Calculated properties

[hybrid DFT (HSE06)] wurtzite AlN [P63mc], Sb_N, charge -1, spin 1/2, about Cs symmetry, nucleus: N with 4 Al at 1.86 to 1.93 Å, 1.93 Å from the atom with the most spin: ¹⁴N isotropic hyperfine coupling constant = 26.1 MHz, dipolar hyperfine coupling T of ¹⁴N (A∥ = A_iso + 2T) = 1.42 MHz, ¹⁴N nuclear quadrupole coupling constant = -0.72 MHz, quadrupolar asymmetry parameter ηQ = 0.36, net spin within the atom's Voronoi cell = 0.038 electrons, site-projected net spin of s character (PAW sphere) = 0.008 electrons
[hybrid DFT (HSE06)] h-BN [P63/mmc], Al on B's site next to Be on B's site, at the measured lattice, charge +1, spin 1, about C1 symmetry, nucleus: N with 2 B at 1.44 to 1.45 Å and 1 Be at 1.58 Å, 2.73 Å from the atom with the most spin: ¹⁴N isotropic hyperfine coupling constant = 6.88 MHz, dipolar hyperfine coupling T of ¹⁴N (A∥ = A_iso + 2T) = 10.8 MHz, ¹⁴N nuclear quadrupole coupling constant = 3.92 MHz, quadrupolar asymmetry parameter ηQ = 0.64, net spin within the atom's Voronoi cell = 0.436 electrons, site-projected net spin of s character (PAW sphere) = 0.010 electrons
[DD-PBE0 on HSE06 geometries] InGaZnO4 [P2/m], V_In–N_O complex, Ga and Zn ordered in rows, charge -1, spin 1/2, on the In site with 6 O at a mean 2.19 Å and the O site with 1 Ga and 3 In at a mean 2.15 Å, about C1 symmetry, nucleus: N with 1 O at 1.35 Å, 1 Ga at 2.00 Å and 1 In at 2.23 Å, part of the defect and with the most spin (remark: this charge is never the stable one): ¹⁴N isotropic hyperfine coupling constant = 35.6 MHz, dipolar hyperfine coupling T of ¹⁴N (A∥ = A_iso + 2T) = 35.9 MHz, net spin within the atom's Voronoi cell = 0.697 electrons
[hybrid DFT (HSE06)] β-Si3N4, B_Si–Al_Si complex, charge -1, spin 1/2, about Cs symmetry, nucleus: N with 1 B at 1.59 Å and 2 Si at 1.73 Å, 2.58 Å from the atom with the most spin, mean of 2 alike: ¹⁴N isotropic hyperfine coupling constant = 4.91 MHz, dipolar hyperfine coupling T of ¹⁴N (A∥ = A_iso + 2T) = 1.76 MHz, ¹⁴N nuclear quadrupole coupling constant = -2.58 MHz, quadrupolar asymmetry parameter ηQ = 0.38, net spin within the atom's Voronoi cell = 0.028 electrons, site-projected net spin of s character (PAW sphere) = 0.002 electrons
[hybrid DFT (HSE06)] monoclinic HfO2, S_O–N_O complex, charge 0, spin 1/2, on the O site with 4 Hf at a mean 2.20 Å and the O site with 3 Hf at a mean 2.08 Å, about C1 symmetry, nucleus: N with 4 Hf at 2.14 to 2.33 Å, part of the defect and with the most spin (remark: this charge is never the stable one): ¹⁴N isotropic hyperfine coupling constant = 33.2 MHz, dipolar hyperfine coupling T of ¹⁴N (A∥ = A_iso + 2T) = 21.9 MHz, ¹⁴N nuclear quadrupole coupling constant = 3.72 MHz, quadrupolar asymmetry parameter ηQ = 0.08, net spin within the atom's Voronoi cell = 0.449 electrons, site-projected net spin of s character (PAW sphere) = 0.017 electrons
[DD-PBE0 on HSE06 geometries] wurtzite GaN [P63mc], P_N–B_Ga complex, charge +1, spin 1/2, about Cs symmetry, nucleus: N with 1 B at 1.58 Å and 3 Ga at 2.00 to 2.09 Å, 2.87 Å from the atom with the most spin (remark: this charge is never the stable one): ¹⁴N isotropic hyperfine coupling constant = 8.91 MHz, dipolar hyperfine coupling T of ¹⁴N (A∥ = A_iso + 2T) = 5.08 MHz, ¹⁴N nuclear quadrupole coupling constant = -1.05 MHz, net spin within the atom's Voronoi cell = 0.096 electrons
[DD-PBE0 on HSE06 geometries] monoclinic ZrO2 [P21/c], Nb_Zr–N_O complex, charge -1, spin 1/2, on the O site with 4 Zr at a mean 2.21 Å, about C1 symmetry, nucleus: N with 1 Nb at 2.04 Å and 3 Zr at 2.14 to 2.21 Å, part of the defect, 2.04 Å from the atom with the most spin: ¹⁴N isotropic hyperfine coupling constant = -2.49 MHz, dipolar hyperfine coupling T of ¹⁴N (A∥ = A_iso + 2T) = 0.70 MHz, ¹⁴N nuclear quadrupole coupling constant = -0.74 MHz, net spin within the atom's Voronoi cell = 0.009 electrons
[r2SCAN on HSE06 geometries] HfZrO4 [Pc], La on Hf's site next to N on O's site, polar orthorhombic phase, Hf and Zr in alternate (001) planes, charge +1, spin 1/2, on the O site with 2 Hf and 2 Zr at a mean 2.19 Å, about C1 symmetry, nucleus: N with 1 O at 1.36 Å, 1 Hf at 2.15 Å, 1 Zr at 2.15 Å and 1 La at 2.64 Å, part of the defect and with the most spin (remark: this charge is never the stable one; in a test radical the isotropic part was over 25% off the all-electron value): ¹⁴N isotropic hyperfine coupling constant = 43.6 MHz, dipolar hyperfine coupling T of ¹⁴N (A∥ = A_iso + 2T) = 35.4 MHz